DFT results

MgLiSbO4 (Imma)
functional: r2SCAN
modulus of the magnesium nuclear quadrupole coupling e²Qq/h: 7.47 MHz
frequency of the uppermost Mg NQR line: 2.18 MHz
EFG tensor eigenvalue Vzz for Sb: -19.7 ×10²¹ V/m²
antimony electric field gradient (EFG) asymmetry parameter: 0.51
modulus of the antimony nuclear quadrupole coupling e²Qq/h: 259 MHz
frequency of the uppermost Sb NQR line: 74.3 MHz

C8H8N4S (P-1)
functional: r2SCAN+rVV10
electron effective mass along a direction 8° from [001]: 5.3 mₑ
conduction-band effective mass at 15° to the b direction: 8.7 mₑ
effective electron mass at 7° to the a* axis: 11 mₑ

SrScTiPt2 (I-4m2)
functional: r2SCAN
slope of ln(magnetic moment) vs. ln(volume): 3.99
incompressibility K: 95.2 GPa

NiNb2Ge2 (C2/m)
functional: r2SCAN
unscreened intraband plasma energy: 2.22 eV
lowest unscreened intraband plasma energy over electric-field directions: 2.13 eV
first (lowest) plasmon energy: 19.77 eV
solar absorptivity of the opaque material: 45 %
luminous transmittance T_lum for a 10 nm thin film: 22 %
width of the hyperbolic region: 0.00 eV

Cu3CaO4 (Cmmm)
functional: r2SCAN+U
formation energy: -1.39 eV atom⁻¹

Ga2In2Ag4Mg3 (P-3m1)
functional: r2SCAN
unscreened intraband plasma energy: 6.70 eV
lowest unscreened intraband plasma energy over electric-field directions: 6.63 eV
first (lowest) plasmon energy: 10.70 eV
plasmonic quality factor −ε1/ε2 at 633 nm: 0.85
solar absorptivity of the opaque material: 22 %
luminous transmittance T_lum for a 10 nm thin film: 23 %

SiO2 (I-4)
functional: r2SCAN
Si–O nearest-neighbor distance: 1.61 Å

Pt5Ca6 (Immm)
functional: r2SCAN
formation energy: -0.91 eV atom⁻¹

MnCo3O8 (R-3m)
functional: r2SCAN+U+rVV10
mean Bader basin volume V_Bader of Co: 6.7 Å³
mean Bader basin volume V_Bader of Mn: 6.7 Å³
mean Bader basin volume V_Bader of O: 11.7 Å³

Ir2Sr3Ge4 (C2/m)
functional: r2SCAN
unscreened intraband plasma energy: 3.45 eV
lowest unscreened intraband plasma energy over electric-field directions: 1.19 eV
first (lowest) plasmon energy: 13.68 eV
solar absorptivity of the opaque material: 53 %
luminous transmittance T_lum for a 10 nm thin film: 41 %
width of the hyperbolic region: 0.56 eV

Li2SrSe2 (P-3m1)
functional: r2SCAN + SOC
ΔSO: 0.39 eV
spin-splitting energy ΔE (VB): 0.00 meV
VB spin-splitting coefficient α: 0.00 eV Å
conduction-band spin splitting: 0.00 meV
k-linear conduction-band spin-splitting coefficient: 0.00 eV Å

Co9CeGe4 (I4/mcm)
functional: r2SCAN
atomic volume: 13.2 Å^3/atom

La4As2SeS (Imma)
functional: r2SCAN+rVV10
Im ε_inter at ħω = 0.5 eV: 2.3
Im ε_inter at ħω = 0.75 eV: 0.75
Im ε_inter at ħω = 1 eV: 0.34
Im ε_inter at ħω = 1.25 eV: 0.23
Im ε_inter at ħω = 1.5 eV: 0.24
Im ε_inter at ħω = 2 eV: 1.1

RhRuY2 (P4/mmm)
functional: r2SCAN
formation energy: -0.61 eV atom⁻¹

PtRhZr6 (R-3)
functional: r2SCAN
Im ε_inter at ħω = 0.5 eV: 123
Im ε_inter at ħω = 0.75 eV: 67
Im ε_inter at ħω = 1 eV: 45
Im ε_inter at ħω = 1.25 eV: 39
Im ε_inter at ħω = 1.5 eV: 36
Im ε_inter at ħω = 2 eV: 31

ScTi3Ga3 (P63/m)
functional: r2SCAN
EFG tensor eigenvalue Vzz for Sc: 1.78 ×10²¹ V/m²
scandium electric field gradient (EFG) asymmetry parameter: 0.00
modulus of the scandium nuclear quadrupole coupling e²Qq/h: 9.47 MHz
frequency of the uppermost Sc NQR line: 2.03 MHz
EFG tensor eigenvalue Vzz for Ti: -2.18 ×10²¹ V/m²
titanium electric field gradient (EFG) asymmetry parameter: 0.08

SnZnAu2 (Pmmn)
functional: r2SCAN
Fermi-level density of states g(EF) in the presence of SOC: 0.33 per eV per atom

CaCo(AsO4)F (C2/c)
functional: r2SCAN+U
AFM ordering temperature (TN): 22 K
mean-field transition temperature TMF: 35 K
Curie–Weiss temperature: -34 K
bandwidth of the spin-wave dispersion: 6.1 meV
fastest spin-wave speed: 2.8 km s⁻¹
lowest magnon velocity: 1.9 km s⁻¹

Bi2Pd9Y (P4/mmm)
functional: r2SCAN
ε′(633 nm): -1.4
imaginary part of the relative permittivity at 633 nm: 31

Al3CuIrRhHf3 (P-6)
functional: r2SCAN
optical absorption per unit volume of a small spherical particle in water between 400 and 700 nm: 13 μm²/μm³
optical absorption per unit volume of a small spherical particle in water between 700 and 1350 nm: 3.5 μm²/μm³

NiCoB (Fmmm)
functional: r2SCAN
formation energy: -0.22 eV atom⁻¹

Na2Cu2ZrS4 (C2/m)
functional: r2SCAN
energy separation between the two highest valence bands: 0.37 eV

Sc3Zn4Ga4 (Immm)
functional: r2SCAN
atomic volume: 16.9 Å^3/atom

V2O5 (C2/m)
functional: r2SCAN+rVV10 shifted to the HSE06 gap
direct absorption edge (α = 1 μm⁻¹): 3.51 eV
calculated absorption edge offset above Eg: 0.37 eV
direct absorption edge (α = 10 μm⁻¹): 3.86 eV
direct contribution to the absorption coefficient at 589 nm: 0.00 per μm
maximum theoretical PV efficiency for a 0.5-micrometer-thick absorber (direct absorption only): 1.3 %

PtRh5Mn6 (Cmmm)
functional: r2SCAN
atomic volume: 14.2 Å^3/atom

PdPaSi (P3m1)
functional: r2SCAN
reflectance trough wavelength: 520 nm
reflectivity at the dip: 46 %

Ca4PdAgAu2 (R-3m)
functional: r2SCAN
intraband plasma frequency: 5.58 eV
rms Fermi velocity ⟨v_F²⟩^(1/2): 6.46 ×10⁵ m/s
resistivity–mean free path product (ρλ): 11.3 ×10⁻¹⁶ Ω m²
smallest principal plasma frequency: 5.44 eV
highest plasma frequency ωp in any direction: 5.65 eV
ρλ along the most favorable axis: 11.1 ×10⁻¹⁶ Ω m²

Th2AcLaAs4 (P2/m)
functional: r2SCAN+rVV10
Fermi-level density of states g(EF) in the presence of SOC: 0.40 per eV per atom

Y8P3NS4 (R-3m)
functional: r2SCAN
Im ε_inter at ħω = 3 eV: 3.9
Im ε_inter at ħω = 5 eV: 6.6

Sn6CoY2 (Cmmm)
functional: r2SCAN
EFG tensor eigenvalue Vzz for Y: -0.98 ×10²¹ V/m²
yttrium electric field gradient (EFG) asymmetry parameter: 0.45
EFG tensor eigenvalue Vzz for Co: -1.08 ×10²¹ V/m²
cobalt electric field gradient (EFG) asymmetry parameter: 0.36
modulus of the cobalt nuclear quadrupole coupling e²Qq/h: 11.0 MHz
frequency of the uppermost Co NQR line: 2.33 MHz

GaInCu2Pd2Hf2 (P-4m2)
functional: r2SCAN
Hf 5d orbital occupancy per atom: 3.1
centre of gravity of the occupied Hf 5d states with respect to the Fermi energy: -2.70 eV
Pd 4d orbital occupancy per atom: 9.2
centre of gravity of the occupied Pd 4d states with respect to the Fermi energy: -3.84 eV
Cu 3d orbital occupancy per atom: 9.7
centre of gravity of the occupied Cu 3d states with respect to the Fermi energy: -3.41 eV

PtPdSb (Pnma)
functional: r2SCAN
Pd–Sb nearest-neighbor distance: 2.67 Å
Pt–Sb nearest-neighbor distance: 2.67 Å